DFT results

G0W0 with spin-orbit coupling gives olivine-type Mg₂SiSe₄ a calculated VBM–CBM gap of 3.8 eV. G0W0 with spin-orbit coupling predicts that Mg₅(AsO₄)₃F [P6₃/m] has a calculated VBM–CBM gap of 7.1 eV. HSE06 gives CuMg₂InSe₄ [Cm] a calculated VBM–CBM gap of 1.0 eV. HSE06 predicts that Zn4TeS3 [R3m] has a calculated VBM–CBM gap of 1.1 eV. HSE06 gives BaBi₂O₆ [P-31m] a calculated VBM–CBM gap of 3.0 eV. When it is measured, the optical gap is 1.93 eV (diffuse reflectance). DD-RSH-CAM with spin-orbit coupling predicts that Cs₂SiAs₂ [Ibam] has a calculated VBM–CBM gap of 2.2 eV. HSE06 predicts that Li₂PtO₂ [Immm] has a calculated VBM–CBM gap of 3.5 eV. HSE06 predicts that GeSeS [P2₁/c] has a calculated VBM–CBM gap of 3.2 eV. HSE06 gives FeSb₃O₇ [C222₁] a calculated VBM–CBM gap of 0.5 eV. HSE06 gives Mg3In2Se6 [R3] a calculated VBM–CBM gap of 2.0 eV. HSE06 gives CaBi₂O₄ [C2/m] a calculated VBM–CBM gap of 2.9 eV. G0W0 with spin-orbit coupling predicts that AgMg₂AlTe₄ [I-42m] has a calculated VBM–CBM gap of 3.0 eV.